Calculated properties

hybrid DFT (HSE06) gives a (010)-cut slab of Sn6Mg5Ca (approximately 14 Å in thickness, {110}-oriented in the parent tetragonal frame, silver in place of the outermost magnesium) (remark: doubtful) a DOS within ~0.2 eV of EF of 0.309 states/eV per atom. EAM (force field) predicts that the (110) surface of Zr2Ag3 in I4/mmm (7.1 Å film) has an E_surf of 1.21 J m⁻². hybrid DFT (HSE06) gives Zn substituting for Mg (5-fold site) in Mg5Si3 in I4/mcm (1 in 40) (remark: doubtful: the cell isn't fully relaxed) a DOS within ~0.4 eV of EF of 0.242 states/eV per atom. HSEsol predicts that the (11-20) Pt2CoRh surface in R-3m (8.1 Å thick) (remark: doubtful: it includes the strain energy of another functional's geometry) has an E_surf of 2.28 J m⁻². rev-vdW-DF2 predicts that YLaS2 in R-3m has a DOS within ~0.2 eV of EF of 0.529 states/eV per atom and a mean magnitude of the group velocity on the Fermi surface of 6.139 10⁵ m/s. DFT-PBEsol predicts that the (010) CsClF2 surface in C2/m (12.1 Å thick) has an ionisation energy of 6.05 eV. DFT (r2SCAN) predicts that the neutral point defect Sc_Cu in Cu2NiSc3 in Cmmm (24-atom host supercell) has a DOS within ~0.4 eV of EF of 0.741 states/eV per atom. DFT-PBEsol gives the point defect In_Ni in CsCl-type nickel monoaluminide (on 1 of 16 sublattice sites) a DOS within ~0.4 eV of EF of 0.386 states/eV per atom. DFT (r2SCAN) predicts that the neutral point defect V_Zr (site 1 of 2) in ZnZr8N4 in P-1 (26-atom host supercell) has a DOS within ~0.4 eV of EF of 0.586 states/eV per atom. BEEF-vdW gives the (100) BiScS3 surface in P21/m (18.3 Å thick) an E_vac − E_CBM of 6.11 eV. hybrid DFT (HSE06) gives the neutral point defect Ga_La in GaCu2LaGe in I4mm (25-atom supercell, elemental reference states) (remark: doubtful: it includes the strain energy of another functional's geometry) a formation energy of 4.10 eV. hybrid DFT (HSE06) predicts that Ge substituting for Al in Sc2VAlO6 in R3 (1 in 4) (remark: doubtful) has a computed widest gap in the density of states around EF of 1.706 eV. DD-RSH-CAM predicts that the neutral point defect Cd_i in Zn3CdMg2O6 in Pm (24-atom host supercell) has a computed HOMO-LUMO energy gap ΔEHL of 2.063 eV. DFT-PBEsol gives the (10-10) Sn2CuCo surface in P-3m1 (10.3 Å thick) an E_surf of 1.25 J m⁻². rVV10 gives a two-dimensional crystal of ordered Hf0.8Zr0.2SSe in Cm (thickness 1 layer) an E_vac − E_CBM of 5.12 eV. DFT (r2SCAN) predicts that Cu3Sc3SeS5 in P31m has a bulk elastic modulus of 88 GPa. DFT-PBEsol gives Nb2Ti2CN3 in C2/m a bulk elastic modulus of 296 GPa. DFT (r2SCAN) predicts that the point defect Br_S in TaCs2SI5 in I4mm (on 1 of 4 sublattice sites) has a substitution energy E_sub of -0.21 eV. DFT (LDA) predicts that the neutral point defect V_Cs (7-fold site) in AgCs2Cl in Cmcm (40-atom supercell, elemental reference states) (remark: doubtful: it includes the strain energy of another functional's geometry) has a formation energy of 1.68 eV. rVV10 gives P substituting for S in Ge4SSe3 in P21 (1 in 4) a substitution energy E_sub of 1.71 eV. DFT (r2SCAN) predicts that the (100) RhYPO surface in P4/nmm (7.8 Å thick) has a mean NN distance of 2.218 angstrom, a vertical distance between the film's topmost and bottommost nuclei of 6.079 angstrom and a smallest interatomic separation of 2.153 angstrom. r²SCAN+rVV10 predicts that the point defect S_Cl in Sb4O5Cl2 in P21/c (on 1 of 8 sublattice sites) (remark: doubtful: it includes the strain energy of another functional's geometry) has a substitution energy E_sub of 2.33 eV. hybrid DFT (HSE06) gives Fe10CoNi in P-1 a cell volume per atom of 12.1 Å3/atom. DFT-PBEsol gives the (100) surface of AgIn5Sb in I4mm (6.6 Å film) (remark: doubtful: the cells may differ in a second way, such as a distortion that only some of them made, so their differences needn't come from the stated change) a DOS within ~0.2 eV of EF of 0.337 states/eV per atom. DFT-PBEsol predicts that the neutral point defect V_In (site 2 of 2) in Al3In4Sb7 in Imm2 (28-atom supercell, elemental reference states) (remark: doubtful) has a formation energy of 2.27 eV. DFT (r2SCAN) predicts that Fr2Tl3I5 in C2/m has a cell volume per atom of 51.6 Å3/atom. PET-OMAD-S (machine-learned potential) predicts that Ga6NP4As in R3 has an E_f of -0.34 eV/atom. DFT (LDA) predicts that a sheet of AgSeO3 in P21/m (2 layers) has a vacuum work function of 6.19 eV. hybrid DFT (HSE06) gives a (10-10)-cut slab of YBa2S3 (thickness: approx. 14 Å, indexing: ordered cell, substitution: Ca for outermost Ba) a vacuum work function of 3.37 eV. DFT (r2SCAN) predicts that Sn2SrSe3 in Pmc21 has a cell volume per atom of 28.8 Å3/atom. hybrid DFT (HSE06) predicts that the (010) surface plane of AlNbO4 (aluminum orthoniobate) in C2/c (10.1 Å thick) has an ionisation energy of 8.02 eV. DFT (r2SCAN) gives the point defect Mg_Zn in ZnFe4Ti in F-43m (on 1 of 4 sublattice sites) (remark: doubtful) a DOS within ~0.4 eV of EF of 0.765 states/eV per atom, a spin polarization near the Fermi level of -45.06 %, a net spin magnetization integrated over the cell of 30.22 μ_B and a maximum local spin moment of 2.465 μ_B.